SnPbI₆ (space group R3), -2.4% strain along [112̄0], no Poisson relaxation by r2SCAN+D3(BJ) → computed band gap 0.88 eV
GeBiSbTe₄ (space group I4̄m2) by DFT (PBE) → average volume per atom 33.2 Å³/atom
Sc₄Y₃N₇ (space group R3̄m), R3̄m site ordering, fraction of unlike pairs = 43% by TPSS (remark: doubtful: the gap is so narrow that the bands may be crossed or inverted) → computed band gap 0.03 eV
NiPtCo₂Si₄ (space group Pm) by MACE-MPA-0 (machine-learned potential) → bulk elastic modulus 184 GPa
HfCrN (space group Cmmm) by DFT (PBE) → average volume per atom 12.5 Å³/atom
Hg2PI (space group P3m1) by rSCAN → DOS within ~0.2 eV of EF 0.056 states/eV per atom
GaCuK₂Cl₆ (space group Fm3̄m) by DFT (PBEsol) → average volume per atom 22.8 Å³/atom
Al₈Cu₃Pt (space group C2) by optB88-vdW → DOS within ~0.4 eV of EF 0.345 states/eV per atom
SnGePb₃ (space group Cm) by PET-OMat-S (machine-learned potential) → formation energy from the elements 0.22 eV per atom
Co4AgCu3 (space group I4/mmm), +2.4% uniaxial strain along [001] by revPBE → DOS within ~0.2 eV of EF 0.917 states/eV per atom, spin polarization near the Fermi level -67.54 %, largest atomic spin magnetic moment 1.794 Bohr magnetons
Nb₂PdS₃Se₃, nanosheet by r2SCAN meta-GGA (remark: doubtful) → work function Φ 5.50 eV
GaAuTe₂ (space group R3m), at the lattice parameters of AuInTe₂ by r2SCAN meta-GGA (remark: doubtful) → DOS within ~0.2 eV of EF 0.218 states/eV per atom